When Ba3PbRuO6 (R-3c) is calculated with r²SCAN, the bulk modulus K is 93 GPa.